HSE06 on r2SCAN geometries predicts that an O atom (bonded to 4 Zn; 3.17 Å from the defect) at an O vacancy (charge 0; the missing O was bonded to 4 Zn; nearest metals Zn at 1.7 Å, Zn at 1.7 Å, Zn at 1.8 Å, Zn at 2.4 Å and Zn at 3.2 Å) in amorphous indium zinc oxide with an atomic In:Zn ratio of 1:5 (remark: such values missed their lab check; a learned potential made the glass) has a quadrupole coupling C_Q of ¹⁷O of 2.73 MHz.
LAK with a full core hole on r2SCAN geometries predicts that the mean spectrum of 8 random O atoms in amorphous indium gallium oxide with an atomic In:Ga ratio of 2:1 (undefected host, quenched structure no. 3, broadening width 1 eV, energies corrected to reproduce the experimental peak in ZnO) (remark: not checked against measurements; a learned potential made the glass) has a peak cross-section of the O K-edge absorption (1st of 2 peaks) of 0.92 Mb and a peak cross-section of the O K-edge absorption (2nd of 2 peaks) of 0.69 Mb.